First-principles data

According to HSE06, LiTiRhSn (#216) (remark: without LO-TO splitting) has an ω_max(Γ) of 424 cm⁻¹.